formula & space group & expt. & method & result \\
\hline
Ga$_{2}$O$_{3}$ & Pbcn, orthorhombic & Ga2O3 (β, C2/m): bulk modulus 185 GPa (298 K, Voigt average of measured single-crystal stiffnesses) & DFT (r2SCAN) & compression modulus 235 GPa \\
Cs$_{3}$Rb(TeO$_{3}$)$_{2}$ & P321, trigonal & - & derived from HSE06 and from the Bethe-Salpeter equation (on r2SCAN's bands) & lowest singlet exciton energy (minimum HSE06 direct gap minus exciton binding energy) 3.10 eV \\